W (space group Im-3m), free-standing 0.46 nm thick (111) film, 5 atomic layers, 300 K, current along [10-1] by r²SCAN (remark: not checked against measurements; very sensitive to the Fermi level) -> ratio to the bulk's conductivity (at the same constant relaxation time) 0.159